First-principles data

PET-MAD-S 1.6 (machine-learned potential) gives InGaZnO4 (IGZO) (space group R3m, No. 160) (+1% biaxial strain in the (10-10) plane) a V/N of 11.7 Å³/atom.
r²SCAN predicts that Sr3Ru2Se7 (space group I4/mmm, No. 139) has a mass per unit volume of 5.698 g/cm3, an avg. NN distance rNN of 2.689 Å, an a-axis lattice constant of 4.669 Å, a cell parameter along the c axis of 27.21 Å and a mean radius of the first coordination shell around the selenium site of 2.570 Å.
MS1 gives RuPdAs (space group F-43m, No. 216) a heat of formation of -0.27 eV per atom.
HSE gives In3BP4 (space group Imm2, No. 44) (remark: doubtful) a theoretical energy band gap of 0.29 eV.
HSE gives BaLuCuFeO5 (space group P4mm, No. 99) (remark: not the ground state) a largest local magnetic moment (spin contribution) of 4.141 μB.
rev-vdW-DF2 gives Mo4SSe6Te (space group Cm, No. 8) (remark: doubtful) an electron effective mass m* of 0.61 m_0.
GGA-PBEsol predicts that Nb2Ru (space group I4/mcm, No. 140) has a V/N of 16.8 Å³/atom.
GGA-PBEsol predicts that Ge3SeTe2 (space group Immm, No. 71) has a heat of formation of -0.12 eV per atom.
GGA-PBEsol gives VMnCoPd (space group Pmmm, No. 47) (on the lattice of VMnCoNi) (remark: doubtful) a mean density of states in a window of roughly ±0.2 eV centred on EF of 0.686 states/eV per atom, an average Fermi velocity of 3.797 10⁵ m/s, a spin polarisation in the vicinity of the Fermi level of 1.57 %, a largest local magnetic moment (spin contribution) of 1.565 μB, a magnetocrystalline anisotropy per atom (positive favours an easy axis over an easy plane) of -0.025 meV atom⁻¹ and a magnetocrystalline anisotropy energy per unit volume (positive values favor an easy axis) of -0.374 MJ/m³.
r²SCAN gives Sr3Ni2O5 (space group Cmmm, No. 65) an a-axis lattice constant of 3.821 Å, a b-axis lattice constant of 20.65 Å, a cell parameter along the c axis of 3.446 Å, a mass per unit volume of 5.620 g/cm3 and an avg. NN distance rNN of 2.089 Å.
PBEsol+D3(BJ) gives Cu2AsCl (space group P3m1) (at 3 GPa) a V/N of 15.2 Å³/atom.
TASK gives C2I4O2Pt2 (space group C2/c, No. 15) a theoretical smallest direct gap of 2.156 eV.